DFT results

Within rev-vdW-DF2, the reaction MoCp(CO)2(NO)* → Mo(CO)2(NO)* + (Cp)* on Mo(111) (remark: this method puts whole depositions too far uphill) is found to have a reaction energy (each species adsorbed separately) of -0.18 eV.